DFT results

(110)-oriented LiMg2Pt surface [Fm-3m], slab thickness = 6.8 Å
functional: DFT (PBEsol)
work function: 3.87 eV

(010)-oriented SrCaZn4P4 surface [C2/m], slab thickness = 6.0 Å
functional: PW91
remark: doubtful: it includes the strain energy of another functional's geometry
surface energy: 0.84 J/m²

TaNbP2 [Imm2], neutral vacancy on the Nb sublattice, relative to the pure elements, supercell of 32 atoms
functional: DFT (r2SCAN)
defect formation energy: 4.95 eV

Au4PbSiP2Sb2 [Amm2]
functional: DFT (r2SCAN)
computed band gap: 0.00 eV

WMoGe2Si2 [C2/m]
functional: PET-OMat-S (machine-learned potential)
lowest optical phonon at the zone centre (negative if imaginary): 130.1 cm⁻¹

Ag, thin film exposing the (111) face, about 12 Å thick, with aluminum in place of the outermost silver
functional: PW91
work function: 4.02 eV

HfSSe [P3m1], nanosheet, number of layers: 2
functional: PBE+D3(BJ)
cleavage energy: 0.43 J/m²

AgAl3 [P2/c], (110) surface, 14.3 Å film
functional: DFT (LDA)
density of states within about 0.2 eV of the Fermi level: 0.332 states/eV per atom

MnP-type PdSi [Pnma], (010) surface, 5.2 Å film
functional: rev-vdW-DF2
computed band gap: 0.00 eV
experiment: bulk PdSi (B31, Pnma): band gap 0 eV (a metal, no gap)

SeS3 [Im-3m]
functional: rev-vdW-DF2
remark: doubtful: the cell and its end members may not have kept one structure
energy of mixing from Se and S in the Pm-3m structure: 6.374 meV/atom

Ge3Si5 [P3m1], Al substituting for Ge (site 3 of 3), 1 in 12
functional: DFT (PBE)
computed gap between filled and empty levels: 0.000 eV
computed widest gap near the Fermi level: 0.233 eV

HfTa2C3 [P-3m1]
functional: DFT (PBE)
volume: 11.6 Å³ per atom